Formula	Space group	Functional	Result
spinel Cu2GeO4	I41/amd	DFT-r2SCAN	density ρ 5.79 g/cm³; decomposition energy (negative if stable) 42 meV per atom; cohesive energy 4.47 eV/atom
potassium metathioborate (KBS2)	C2/c	r2SCAN+rVV10	modulus of rigidity 15 GPa; Young's modulus E 37 GPa
GaAu3Mn5	Amm2	DFT-r2SCAN	E(lowest non-altermagnetic order) − E(lowest altermagnetic order) 10.7 meV per magnetic atom; average altermagnetic spin splitting 0.027 eV; maximum altermagnetic spin splitting 0.20 eV; transport spin polarization for the optimal current direction 2 %
Sn3Cu10Pd5	P4mm	DFT-r2SCAN	heat of formation -0.16 eV/atom
ScHBr	R-3m	r2SCAN+rVV10	ionisation energy of a free-standing layer 3.52 eV; vacuum level offset ΔE_vac between the two sides of an isolated layer 0.00 eV; theoretical bulk-to-monolayer band-gap widening 0.00 eV; 2D magnetization M_2D of a freestanding layer 0 μB per nm²; exfoliation energy 15.8 meV/Å²
PdSnF6	R-3	DFT-r2SCAN	heat of formation -2.23 eV/atom
BeTlLiF4	P63	DFT-HSE06	atomic volume 14.9 Å³ per atom
AlCuCs4Te4	I222	HSE06 under pressure (with r2SCAN's cells and pressures)	HSE06 band gap volume deformation potential -3.34 eV; dE_g/d ln V of the lowest direct gap (HSE06) -3.42 eV